Calculated properties

* HfZrAg (I4mm, #107): PET-OMat-S (machine-learned potential) average volume per atom 21.1 Å3/atom